Simulation summary

1. strontium lanthanum oxide SrLaO (C2/m), (001) surface plane, terminated by LaO over Sr, Sr, LaO and LaO: r2SCAN+rVV10 isotropic surface stress f (tensile positive) 0.1 N/m
2. Li-In compound Li5In4 (P-3m1), (0001) surface plane, terminated by Li over In: r²SCAN isotropic surface stress f (tensile positive) 0.3 N/m
3. K5AuP2 (P63/mmc), (10-11) surface, ending in K over K, K and KP: r2SCAN+rVV10 isotropic surface stress f (tensile positive) 0.3 N/m
4. UOsB4 (Cmmm), (010) surface, ending in U over 2 B: r²SCAN isotropic surface stress f (tensile positive) 4.2 N/m